Computed values

r2SCAN gives ZrTiFe2 [P4/mmm] an interband contribution to ε$_{2}$ at 3 eV of 18 and an interband contribution to ε$_{2}$ at 5 eV of 9.7.
r2SCAN predicts that orthorhombic PtPd$_{3}$Sr$_{4}$ [Pmm2] has an interband contribution to ε$_{2}$ at 3 eV of 8.9 and an interband contribution to ε$_{2}$ at 5 eV of 4.6.
r2SCAN gives hexagonal Zn$_{6}$Nb$_{2}$Ti [P6/mmm] an interband contribution to ε$_{2}$ at 3 eV of 9.4 and an interband contribution to ε$_{2}$ at 5 eV of 12.
r2SCAN+rVV10 predicts that monoclinic PbBa$_{4}$TeBr$_{2}$ [P2/m] has an interband contribution to ε$_{2}$ at 3 eV of 3.6 and an interband contribution to ε$_{2}$ at 5 eV of 5.0.
r2SCAN predicts that orthorhombic CoV$_{12}$Si$_{3}$ [Pmmm] has an interband contribution to ε$_{2}$ at 0.5 eV of 115, an interband contribution to ε$_{2}$ at 0.75 eV of 73, an interband contribution to ε$_{2}$ at 1 eV of 58, an interband contribution to ε$_{2}$ at 1.25 eV of 48, an interband contribution to ε$_{2}$ at 1.5 eV of 50 and an interband contribution to ε$_{2}$ at 2 eV of 31.
r2SCAN gives YPd6Cu5 [Cmmm] an interband contribution to ε$_{2}$ at 0.5 eV of 76, an interband contribution to ε$_{2}$ at 0.75 eV of 34, an interband contribution to ε$_{2}$ at 1 eV of 24, an interband contribution to ε$_{2}$ at 1.25 eV of 23, an interband contribution to ε$_{2}$ at 1.5 eV of 21 and an interband contribution to ε$_{2}$ at 2 eV of 20.
r2SCAN gives orthorhombic Zn$_{5}$AuCu$_{6}$ [Immm] an interband contribution to ε$_{2}$ at 3 eV of 9.7 and an interband contribution to ε$_{2}$ at 5 eV of 5.6.
r2SCAN predicts that orthorhombic Rh$_{3}$Ni$_{2}$W [Cmmm] has an interband contribution to ε$_{2}$ at 3 eV of 27 and an interband contribution to ε$_{2}$ at 5 eV of 7.4.